Calculated properties

Compound, Case, Theory, Remark, Ratio of the out-of-plane polarization in the middle of the film to that of the bulk [%]
a shorted capacitor of polar (Pca21) Hf0.5Zr0.5O2 (001) between Mo(110) electrodes, "8 cation planes thick, ordered alloy, bcc Mo strained to fit the film, abrupt single-domain model, polarization counted from cubic fluorite, with 1/2 O removed and 1/2 F added for each outermost cation at its top interface, polarized toward the top interface", r2SCAN+rVV10, not checked against measurements, 100